Computed values

When CHCHCHC* dissociation to CCHCHC* + H* at the (111) surface of iridium is calculated with harmonic transition-state theory on optB88-vdW//rev-vdW-DF2 (remark: the same calculation in rev-vdW-DF2 missed its lab check on barriers), the decadic logarithm of the forward rate coefficient in s⁻¹ at 200 °C is 9.9, the decadic logarithm of the forward rate coefficient in s⁻¹ at 300 °C is 10.5, the decadic logarithm of the forward rate coefficient in s⁻¹ at 400 °C is 11.0 and the log10 of the backward rate constant in site⁻¹ s⁻¹ at 300 °C and unit coverages is 7.4.
When the surface reaction Al(Me-amd)I(ads) → Al(Me-amd)(ads) + I(ads) on NiAl(110) with mixed Al/Ni termination (Me-amd: N,N'-dimethylacetamidinate) is calculated with harmonic transition-state theory on RPBE//rev-vdW-DF2 (remark: the saddle has no imaginary mode on a rigid slab), the decadic logarithm of the forward rate coefficient in s⁻¹ at 200 °C is 13.0, the decadic logarithm of the forward rate coefficient in s⁻¹ at 300 °C is 13.1, the decadic logarithm of the forward rate coefficient in s⁻¹ at 400 °C is 13.1 and the log10 of the backward rate constant in site⁻¹ s⁻¹ at 300 °C and unit coverages is 8.9.
We ran harmonic transition-state theory on rev-vdW-DF2 on the reaction Ru(tmm)(CO)3* → Ru(tmm)(CO)2* + CO* on Ru(0001) precovered with 3.1 tmm per nm² (1.59 nm² cell, tmm: trimethylenemethane) (remark: this method missed its lab check on clean surfaces' barriers; getting through the layer probably has a higher barrier; may be too fast, as any rise to the separated fragments isn't counted) and found that its decadic logarithm of the forward rate coefficient in s⁻¹ at 200 °C is 0.6, its decadic logarithm of the forward rate coefficient in s⁻¹ at 300 °C is 2.1, its decadic logarithm of the forward rate coefficient in s⁻¹ at 400 °C is 3.2 and its log₁₀ of the reaction probability per gas-surface collision at 300 °C, without blocking by the layer is -11.2.
We ran harmonic transition-state theory on RPBE//rev-vdW-DF2 on CHCC* dissociation into CH* and C2* on the Al/Ir-terminated IrAl(110) surface and found that its decadic logarithm of the forward rate coefficient in s⁻¹ at 200 °C is 4.3, its decadic logarithm of the forward rate coefficient in s⁻¹ at 300 °C is 5.8, its decadic logarithm of the forward rate coefficient in s⁻¹ at 400 °C is 6.9 and its log10 of the backward rate constant in site⁻¹ s⁻¹ at 300 °C and unit coverages is 3.0.
We ran harmonic transition-state theory on RPBE//rev-vdW-DF2 on the reaction C6H6* → cyclo[CCHCHCHCHCH]* + H* on Al-terminated γ-TiAl(110) (remark: the reactant is unbound in this method, so this means little) and found that its decadic logarithm of the forward rate coefficient in s⁻¹ at 200 °C is -0.7, its decadic logarithm of the forward rate coefficient in s⁻¹ at 300 °C is 1.6 and its decadic logarithm of the forward rate coefficient in s⁻¹ at 400 °C is 3.2.
When the reaction Ir(Me-amd)(CO)2* → Ir(CH3NC(CH2)NCH3)(CO)2* + H* on Si-terminated IrSi(011) (axes b < a < c) (Me-amd: N,N'-dimethylacetamidinate) is calculated with harmonic transition-state theory on r2SCAN+rVV10//rev-vdW-DF2 (remark: the same calculation in rev-vdW-DF2 missed its lab check on barriers), the decadic logarithm of the forward rate coefficient in s⁻¹ at 200 °C is 1.2, the decadic logarithm of the forward rate coefficient in s⁻¹ at 300 °C is 3.1, the decadic logarithm of the forward rate coefficient in s⁻¹ at 400 °C is 4.4, the log10 of the backward rate constant in site⁻¹ s⁻¹ at 300 °C and unit coverages is 2.4 and the base-10 logarithm of the reactive sticking coefficient at 300 °C is 0.0.
We ran harmonic transition-state theory on r2SCAN+rVV10//rev-vdW-DF2 on CH$_{3}$CH(CH$_{2}$)CH$_{3}$* → CH$_{3}$CH(CH)CH$_{3}$* + H* on Al/Co-terminated CoAl(110) (remark: the same calculation in rev-vdW-DF2 missed its lab check on barriers; the slab's lower magnetic state isn't used) and found that its decadic logarithm of the forward rate coefficient in s⁻¹ at 200 °C is 10.5, its decadic logarithm of the forward rate coefficient in s⁻¹ at 300 °C is 11.0, its decadic logarithm of the forward rate coefficient in s⁻¹ at 400 °C is 11.3 and its log10 of the backward rate constant in site⁻¹ s⁻¹ at 300 °C and unit coverages is 4.5.
We ran harmonic transition-state theory on RPBE//rev-vdW-DF2 on AlH(N(CH$_{3}$)$_{3}$)* → AlH* + N(CH$_{3}$)$_{3}$* on the Co(0001) surface and found that its decadic logarithm of the forward rate coefficient in s⁻¹ at 200 °C is 6.3, its decadic logarithm of the forward rate coefficient in s⁻¹ at 300 °C is 7.6, its decadic logarithm of the forward rate coefficient in s⁻¹ at 400 °C is 8.5 and its log10 of the backward rate constant in site⁻¹ s⁻¹ at 300 °C and unit coverages is 12.2.
When the reaction MoCp(CO)2(NO)* + H* → Mo(CO)2(NO)* + CpH* on Mo(321) is calculated with harmonic transition-state theory on RPBE//rev-vdW-DF2 (remark: only an estimate, as no saddle converged; further bonds break past the saddle), the log₁₀(k$_{1}$/s⁻¹), forward step, per site with θ = 1 for each adsorbed reactant, T = 200 °C is -2.8, the log₁₀(k$_{1}$/s⁻¹), forward step, per site with θ = 1 for each adsorbed reactant, T = 300 °C is 0.1, the log₁₀(k$_{1}$/s⁻¹), forward step, per site with θ = 1 for each adsorbed reactant, T = 400 °C is 2.2 and the log10 of the backward rate constant in site⁻¹ s⁻¹ at 300 °C and unit coverages is 2.4.
We ran harmonic transition-state theory on rev-vdW-DF2 on the dissociation of adsorbed MoO(NH$_{2}$)(OH) into adsorbed MoO(NH)(OH) and H on Mo/N-terminated β-Mo$_{2}$N(001) (remark: this method missed its lab check on barriers; the program warned about an electronic state) and found that its decadic logarithm of the forward rate coefficient in s⁻¹ at 200 °C is 0.2, its decadic logarithm of the forward rate coefficient in s⁻¹ at 300 °C is 2.6, its decadic logarithm of the forward rate coefficient in s⁻¹ at 400 °C is 4.2 and its log10 of the backward rate constant in site⁻¹ s⁻¹ at 300 °C and unit coverages is 1.1.
We ran harmonic transition-state theory on r2SCAN+rVV10//rev-vdW-DF2 on the reaction WCl5* + H* → WCl4* + HCl* on Si-terminated tetragonal WSi2(112) (remark: the same calculation in rev-vdW-DF2 missed its lab check on barriers; close to its periodic image, so may depend on the cell's size; only an estimate, as no saddle converged; a reactant or product has no intact minimum) and found that its log₁₀(k$_{1}$/s⁻¹), forward step, per site with θ = 1 for each adsorbed reactant, T = 200 °C is -12.0, its log₁₀(k$_{1}$/s⁻¹), forward step, per site with θ = 1 for each adsorbed reactant, T = 300 °C is -7.5 and its log₁₀(k$_{1}$/s⁻¹), forward step, per site with θ = 1 for each adsorbed reactant, T = 400 °C is -4.3.
We ran harmonic transition-state theory on RPBE//rev-vdW-DF2 on the reaction cyclo[CCCH(O)CHCHCH]* → CHCHCHCCCHO* on Rh(211) and found that its decadic logarithm of the forward rate coefficient in s⁻¹ at 200 °C is 6.2, its decadic logarithm of the forward rate coefficient in s⁻¹ at 300 °C is 7.5, its decadic logarithm of the forward rate coefficient in s⁻¹ at 400 °C is 8.5 and its log₁₀ of the backward rate constant k$_{b}$ (s⁻¹) at 300 °C is 3.8.
We ran harmonic transition-state theory on optB88-vdW//rev-vdW-DF2 on the reaction CH3CH2CH2* → CH3CH2CH* + H* on Si-terminated HfSi(210) (axes b < c < a) (remark: the same calculation in rev-vdW-DF2 missed its lab check on barriers) and found that its decadic logarithm of the forward rate coefficient in s⁻¹ at 200 °C is 5.7, its decadic logarithm of the forward rate coefficient in s⁻¹ at 300 °C is 6.9, its decadic logarithm of the forward rate coefficient in s⁻¹ at 400 °C is 7.8 and its log10 of the backward rate constant in site⁻¹ s⁻¹ at 300 °C and unit coverages is 3.6.
We ran harmonic transition-state theory on rev-vdW-DF2 on the reaction Al(CH3CH(CH2)CH3)2* + TiCpCl3* → Al(CH3CH(CH2)CH3)2Cl* + TiCpCl2* on Al-terminated Al3Ti(110) (remark: this method missed its lab check on barriers; the program warned about an electronic state; a lower minimum lies just before the saddle) and found that its log₁₀(k$_{1}$/s⁻¹), forward step, per site with θ = 1 for each adsorbed reactant, T = 200 °C is 12.2, its log₁₀(k$_{1}$/s⁻¹), forward step, per site with θ = 1 for each adsorbed reactant, T = 300 °C is 12.0 and its log₁₀(k$_{1}$/s⁻¹), forward step, per site with θ = 1 for each adsorbed reactant, T = 400 °C is 11.8.
We ran harmonic transition-state theory on r2SCAN+rVV10//rev-vdW-DF2 on the reaction WO2Br* → WOBr* + O* on W(110) (remark: the same calculation in rev-vdW-DF2 missed its lab check on barriers) and found that its decadic logarithm of the forward rate coefficient in s⁻¹ at 200 °C is 11.6, its decadic logarithm of the forward rate coefficient in s⁻¹ at 300 °C is 11.8, its decadic logarithm of the forward rate coefficient in s⁻¹ at 400 °C is 12.0 and its log10 of the backward rate constant in site⁻¹ s⁻¹ at 300 °C and unit coverages is 3.3.
We ran harmonic transition-state theory on r2SCAN+rVV10//rev-vdW-DF2 on the reaction cyclo[C(CCH$_{2}$)CCCHCH]* → CH$_{2}$CC(C)CHCHC* on Ni/Si-terminated NiSi(111) (remark: the same calculation in rev-vdW-DF2 missed its lab check on barriers; the surface itself rearranges; the barrier may be too low, as DFT didn't follow the whole path; a much lower path may exist) and found that its decadic logarithm of the forward rate coefficient in s⁻¹ at 200 °C is -9.8, its decadic logarithm of the forward rate coefficient in s⁻¹ at 300 °C is -5.9, its decadic logarithm of the forward rate coefficient in s⁻¹ at 400 °C is -3.2 and its log₁₀ of the backward rate constant k$_{b}$ (s⁻¹) at 300 °C is 3.3.
When the elementary step SiHN(CH$_{3}$)$_{2}$* → N(CH$_{3}$)$_{2}$* + SiH* over the Si termination of hexagonal MoSi$_{2}$(10$\bar{1}$1) is calculated with harmonic transition-state theory on RPBE//rev-vdW-DF2, the decadic logarithm of the forward rate coefficient in s⁻¹ at 200 °C is 10.3, the decadic logarithm of the forward rate coefficient in s⁻¹ at 300 °C is 10.8, the decadic logarithm of the forward rate coefficient in s⁻¹ at 400 °C is 11.2 and the log10 of the backward rate constant in site⁻¹ s⁻¹ at 300 °C and unit coverages is 8.5.
When CH$_{3}$CH(CH$_{3}$)NCCH* → CH$_{3}$C(CH$_{3}$)NCCH* + H* on Co/Si-terminated CoSi(100) is calculated with harmonic transition-state theory on RPBE//rev-vdW-DF2, the decadic logarithm of the forward rate coefficient in s⁻¹ at 200 °C is 1.5, the decadic logarithm of the forward rate coefficient in s⁻¹ at 300 °C is 3.5, the decadic logarithm of the forward rate coefficient in s⁻¹ at 400 °C is 4.9 and the log10 of the backward rate constant in site⁻¹ s⁻¹ at 300 °C and unit coverages is 7.5.
When H atom transfer from adsorbed CHOH to the Si-terminated Mo$_{3}$Si(110) surface, leaving HCO* is calculated with harmonic transition-state theory on RPBE//rev-vdW-DF2, the decadic logarithm of the forward rate coefficient in s⁻¹ at 200 °C is 7.8, the decadic logarithm of the forward rate coefficient in s⁻¹ at 300 °C is 8.8, the decadic logarithm of the forward rate coefficient in s⁻¹ at 400 °C is 9.5 and the log10 of the backward rate constant in site⁻¹ s⁻¹ at 300 °C and unit coverages is 7.8.
We ran harmonic transition-state theory on RPBE//rev-vdW-DF2 on SiCl$_{3}$CH$_{2}$CHCH$_{2}$* → CH$_{2}$CHCH$_{2}$* + SiCl$_{3}$* over the Si-terminated (011) facet of RhSi (MnP-type structure, b < a < c) (remark: the reactant is unbound in this method, so this means little) and found that its decadic logarithm of the forward rate coefficient in s⁻¹ at 200 °C is -0.8, its decadic logarithm of the forward rate coefficient in s⁻¹ at 300 °C is 1.8 and its decadic logarithm of the forward rate coefficient in s⁻¹ at 400 °C is 3.6.
When the reaction SiFI3* → SiI3* + F* on Si-terminated TaSi2(10-12) is calculated with harmonic transition-state theory on optB88-vdW//rev-vdW-DF2 (remark: the same calculation in rev-vdW-DF2 missed its lab check on barriers; the path may rise further; only an estimate, as no saddle converged; further bonds break past the saddle), the decadic logarithm of the forward rate coefficient in s⁻¹ at 200 °C is 7.6, the decadic logarithm of the forward rate coefficient in s⁻¹ at 300 °C is 8.4, the decadic logarithm of the forward rate coefficient in s⁻¹ at 400 °C is 9.0, the log10 of the backward rate constant in site⁻¹ s⁻¹ at 300 °C and unit coverages is 0.8 and the base-10 logarithm of the reactive sticking coefficient at 300 °C is -2.6.
When H abstraction from adsorbed cyclo[CCHCHCHCH] giving adsorbed cyclo[CCCHCHCH] and adsorbed H on Ni-terminated δ-Ni$_{2}$Si(100) (b < a < c setting) is calculated with harmonic transition-state theory on rev-vdW-DF2 (remark: this method missed its lab check on barriers), the decadic logarithm of the forward rate coefficient in s⁻¹ at 200 °C is 6.9, the decadic logarithm of the forward rate coefficient in s⁻¹ at 300 °C is 8.1, the decadic logarithm of the forward rate coefficient in s⁻¹ at 400 °C is 8.9 and the log10 of the backward rate constant in site⁻¹ s⁻¹ at 300 °C and unit coverages is 8.6.
When the reaction SiF2N(CH3)2* → SiFN(CH3)2* + F* on Ru/Si-terminated CsCl-type RuSi(110) is calculated with harmonic transition-state theory on optB88-vdW//rev-vdW-DF2 (remark: the same calculation in rev-vdW-DF2 missed its lab check on barriers), the decadic logarithm of the forward rate coefficient in s⁻¹ at 200 °C is 4.9, the decadic logarithm of the forward rate coefficient in s⁻¹ at 300 °C is 6.5, the decadic logarithm of the forward rate coefficient in s⁻¹ at 400 °C is 7.7 and the log10 of the backward rate constant in site⁻¹ s⁻¹ at 300 °C and unit coverages is 11.6.
When the elementary step N(CH$_{3}$)$_{2}$* → CH$_{3}$NCH$_{2}$* + H* on the Si-terminated (210) surface of TiSi (cell with b < c < a) is calculated with harmonic transition-state theory on rev-vdW-DF2 (remark: this method missed its lab check on barriers), the decadic logarithm of the forward rate coefficient in s⁻¹ at 200 °C is 4.1, the decadic logarithm of the forward rate coefficient in s⁻¹ at 300 °C is 5.6, the decadic logarithm of the forward rate coefficient in s⁻¹ at 400 °C is 6.7 and the log10 of the backward rate constant in site⁻¹ s⁻¹ at 300 °C and unit coverages is 5.7.
We ran harmonic transition-state theory on RPBE//rev-vdW-DF2 on the dissociation of adsorbed SiHOCH(CH$_{3}$)$_{2}$ into adsorbed SiOCH(CH$_{3}$)$_{2}$ and adsorbed H on the Si-terminated (021) surface of C49-TiSi$_{2}$ (indexed with a < c < b) (remark: the surface itself rearranges) and found that its decadic logarithm of the forward rate coefficient in s⁻¹ at 200 °C is 13.0, its decadic logarithm of the forward rate coefficient in s⁻¹ at 300 °C is 13.1 and its decadic logarithm of the forward rate coefficient in s⁻¹ at 400 °C is 13.1.
When the reaction CNH* → CN* + H* on Si-terminated PtSi(011) (axes b < a < c) is calculated with harmonic transition-state theory on RPBE//rev-vdW-DF2 (remark: the saddle is mainly another motion than the bond's breaking), the decadic logarithm of the forward rate coefficient in s⁻¹ at 200 °C is 9.5, the decadic logarithm of the forward rate coefficient in s⁻¹ at 300 °C is 10.0, the decadic logarithm of the forward rate coefficient in s⁻¹ at 400 °C is 10.3 and the log10 of the backward rate constant in site⁻¹ s⁻¹ at 300 °C and unit coverages is -0.4.
We ran harmonic transition-state theory on optB88-vdW//rev-vdW-DF2 on the reaction of Al(CH$_{3}$CH(CH$_{2}$)CH$_{3}$)2* with TaBr$_{5}$* to form Al(CH$_{3}$CH(CH$_{2}$)CH$_{3}$)2Br* and TaBr$_{4}$* on Al-terminated Al$_{3}$Ta(110) (remark: the same calculation in rev-vdW-DF2 missed its lab check on barriers; a lower minimum lies just before the saddle) and found that its log₁₀(k$_{1}$/s⁻¹), forward step, per site with θ = 1 for each adsorbed reactant, T = 200 °C is 12.5, its log₁₀(k$_{1}$/s⁻¹), forward step, per site with θ = 1 for each adsorbed reactant, T = 300 °C is 12.4 and its log₁₀(k$_{1}$/s⁻¹), forward step, per site with θ = 1 for each adsorbed reactant, T = 400 °C is 12.3.